With r2SCAN + spin-orbit coupling, we obtain for electrons in Cd2Ge2As3P (C2) (remark: The undoped crystal's own electrons and holes change the coefficient by 10 μV/K or more up to 10¹⁸ per cm³ at 900 K, and the second set's often at heavier doping and lower temperature too. Those values hang on the gap, and on giving electrons and holes the same relaxation time. r2SCAN usually makes a gap too narrow. HSE06 gives these bands a gap of 0.83 eV) a maximum power factor divided by relaxation time at room temperature of 0.78 ×10¹⁰ W/(m K² s), a maximum power factor divided by relaxation time at 600 K of 2.6 ×10¹⁰ W/(m K² s) and a maximum power factor divided by relaxation time at 900 K of 12 ×10¹⁰ W/(m K² s). With r2SCAN + spin-orbit coupling, we obtain for electrons in wurtzite-stannite Cu2ZnGeS4 (Pmn21) (remark: The undoped crystal's own electrons and holes change the coefficient by 10 μV/K or more up to 10¹⁸ per cm³ at 900 K, and the second set's often at heavier doping and lower temperature too. Those values hang on the gap, and on giving electrons and holes the same relaxation time. r2SCAN usually makes a gap too narrow. HSE06 gives these bands a gap of 1.77 eV) a maximum power factor divided by relaxation time at room temperature of 7.6 ×10¹⁰ W/(m K² s), a maximum power factor divided by relaxation time at 600 K of 21 ×10¹⁰ W/(m K² s) and a maximum power factor divided by relaxation time at 900 K of 33 ×10¹⁰ W/(m K² s). Calculations on holes in Bi2S3 (C2/m) with HSE06 + spin-orbit coupling yield a maximum power factor divided by relaxation time at room temperature of 5.9 ×10¹⁰ W/(m K² s), a maximum power factor divided by relaxation time at 600 K of 14 ×10¹⁰ W/(m K² s) and a maximum power factor divided by relaxation time at 900 K of 23 ×10¹⁰ W/(m K² s). Calculations on electrons as charge carriers in Hf₂ZrGeO₈ (I4̄2m) with r2SCAN + spin-orbit coupling yield a maximum power factor divided by relaxation time at room temperature of 13 ×10¹⁰ W/(m K² s), a maximum power factor divided by relaxation time at 600 K of 13 ×10¹⁰ W/(m K² s) and a maximum power factor divided by relaxation time at 900 K of 12 ×10¹⁰ W/(m K² s). Calculations on electrons as charge carriers in BaSr₂Sc₂O₆ (I4/mmm) with HSE06 + spin-orbit coupling yield a maximum power factor divided by relaxation time at room temperature of 5.8 ×10¹⁰ W/(m K² s), a maximum power factor divided by relaxation time at 600 K of 12 ×10¹⁰ W/(m K² s) and a maximum power factor divided by relaxation time at 900 K of 17 ×10¹⁰ W/(m K² s). With HSE06 + spin-orbit coupling, we obtain for free holes in CaGeF₆ (Fm3̄m) (remark: The holes are so heavy that they may hop rather than move in bands, which the calculation assumes) a maximum power factor divided by relaxation time at room temperature of 27 ×10¹⁰ W/(m K² s), a maximum power factor divided by relaxation time at 600 K of 30 ×10¹⁰ W/(m K² s) and a maximum power factor divided by relaxation time at 900 K of 29 ×10¹⁰ W/(m K² s). With r2SCAN + spin-orbit coupling, we obtain for free holes in Hg₂(H₄TeO₆)(H₆TeO₆)·2H₂O (P1̄) a maximum power factor divided by relaxation time at room temperature of 8.5 ×10¹⁰ W/(m K² s), a maximum power factor divided by relaxation time at 600 K of 12 ×10¹⁰ W/(m K² s) and a maximum power factor divided by relaxation time at 900 K of 12 ×10¹⁰ W/(m K² s). With HSE06 + spin-orbit coupling, we obtain for free holes in ZnPd₂PtO₆ (Cmmm) a maximum power factor divided by relaxation time at room temperature of 21 ×10¹⁰ W/(m K² s), a maximum power factor divided by relaxation time at 600 K of 44 ×10¹⁰ W/(m K² s) and a maximum power factor divided by relaxation time at 900 K of 57 ×10¹⁰ W/(m K² s). Calculations on free holes in ordered Mg₀.₇₅Cd₀.₁₂₅Zn₀.₁₂₅O (P4/mmm) with HSE06 + spin-orbit coupling yield a maximum power factor divided by relaxation time at room temperature of 6.9 ×10¹⁰ W/(m K² s), a maximum power factor divided by relaxation time at 600 K of 13 ×10¹⁰ W/(m K² s) and a maximum power factor divided by relaxation time at 900 K of 19 ×10¹⁰ W/(m K² s). With HSE06 + spin-orbit coupling, we obtain for free holes in CsHSeO₄ (P2₁/c) (remark: The holes are so heavy that they may hop rather than move in bands, which the calculation assumes) a maximum power factor divided by relaxation time at room temperature of 3.6 ×10¹⁰ W/(m K² s), a maximum power factor divided by relaxation time at 600 K of 3.5 ×10¹⁰ W/(m K² s) and a maximum power factor divided by relaxation time at 900 K of 3.0 ×10¹⁰ W/(m K² s). With r2SCAN + spin-orbit coupling, we obtain for free holes in ordered InAs₀.₂₅P₀.₇₅ (P4̄3m) (remark: The undoped crystal's own electrons and holes change the coefficient by 10 μV/K or more up to 10¹⁸ per cm³ at 900 K, and the second set's often at heavier doping and lower temperature too. Those values hang on the gap, and on giving electrons and holes the same relaxation time. r2SCAN usually makes a gap too narrow. HSE06 gives these bands a gap of 1.10 eV) a maximum S²σ/τ at room temperature for abs(S) ≥ 100 μV/K of 10 ×10¹⁰ W/(m K² s). With r2SCAN + spin-orbit coupling, we obtain for free holes in Ba₃ThSe₇ (Imm2) (remark: The undoped crystal's own electrons and holes change the coefficient by 10 μV/K or more up to 10¹⁹ per cm³ at 900 K, and the second set's often at heavier doping and lower temperature too. Those values hang on the gap, and on giving electrons and holes the same relaxation time. r2SCAN usually makes a gap too narrow. HSE06 gives these bands a gap of 1.72 eV) a maximum power factor divided by relaxation time at room temperature of 10 ×10¹⁰ W/(m K² s), a maximum power factor divided by relaxation time at 600 K of 13 ×10¹⁰ W/(m K² s) and a maximum power factor divided by relaxation time at 900 K of 14 ×10¹⁰ W/(m K² s). Calculations on holes in BaZn(BO3)F (P-6) with HSE06 + spin-orbit coupling yield a maximum power factor divided by relaxation time at room temperature of 16 ×10¹⁰ W/(m K² s), a maximum power factor divided by relaxation time at 600 K of 32 ×10¹⁰ W/(m K² s) and a maximum power factor divided by relaxation time at 900 K of 36 ×10¹⁰ W/(m K² s). Calculations on electrons as charge carriers in double perovskite Ba₂YSbO₆ (Fm3̄m) with r2SCAN + spin-orbit coupling yield a maximum S²σ/τ at room temperature for abs(S) ≥ 100 μV/K of 4.9 ×10¹⁰ W/(m K² s). With r2SCAN + spin-orbit coupling, we obtain for free holes in SnGeO₃ (R3̄) a maximum power factor divided by relaxation time at room temperature of 3.0 ×10¹⁰ W/(m K² s), a maximum power factor divided by relaxation time at 600 K of 8.3 ×10¹⁰ W/(m K² s) and a maximum power factor divided by relaxation time at 900 K of 17 ×10¹⁰ W/(m K² s). Calculations on electrons as charge carriers in BaSe₂F₁₀ (C2/c) with HSE06 + spin-orbit coupling yield a maximum power factor divided by relaxation time at room temperature of 9.3 ×10¹⁰ W/(m K² s), a maximum power factor divided by relaxation time at 600 K of 14 ×10¹⁰ W/(m K² s) and a maximum power factor divided by relaxation time at 900 K of 15 ×10¹⁰ W/(m K² s).